First-principles data

1. clean GaN(10-10), surface Ga atom (bonded to 3 N, and to S of the adsorbate; 0.1 Å below the adsorbate-free surface's top heavy atom) beside intact adsorbed EtSH, coverage 1.01 per nm²: r²SCAN+rVV10 (remark: at best metastable, as a reacted form is lower) length of the shortest gallium–nitrogen bond 1.85 Å, longest Ga-N bond distance 1.94 Å, Ga(surface)-S(adsorbate) bond distance 2.46 Å